DFT results

According to DFT-r2SCAN, the Sr-Mg-Ga-Al compound SrMgGa2Al2 [P-3m1] has a single-crystal elastic constant C11 of 92.5 GPa, a single-crystal elastic constant C12 of 32.0 GPa, a single-crystal elastic constant C13 of 30.8 GPa, a single-crystal elastic constant C33 of 73.4 GPa, a single-crystal elastic constant C44 of 29.8 GPa and a single-crystal elastic constant C14 of -8.9 GPa.
According to DFT-r2SCAN, the Zn-Al compound ZnAl [Cm] has a single-crystal elastic constant C44 of 45.1 GPa, a single-crystal elastic constant C55 of 25.1 GPa, a single-crystal elastic constant C66 of 24.2 GPa, a single-crystal elastic constant C15 of 13.2 GPa, a single-crystal elastic constant C25 of -10.3 GPa and a single-crystal elastic constant C35 of -12.6 GPa.
At the DFT-r2SCAN level, the Ti-Ru-Rh-Al compound TiRuRhAl [F-43m] shows a single-crystal elastic constant C11 of 424 GPa, a single-crystal elastic constant C12 of 129 GPa and a single-crystal elastic constant C44 of 127 GPa.
At the r2SCAN+rVV10 level, C4H6Ag2Mo4N6O13 [P-1] shows a single-crystal elastic constant C11 of 63.9 GPa, a single-crystal elastic constant C12 of 24.5 GPa, a single-crystal elastic constant C13 of 34.8 GPa, a single-crystal elastic constant C22 of 76.0 GPa, a single-crystal elastic constant C23 of 32.5 GPa and a single-crystal elastic constant C33 of 72.7 GPa.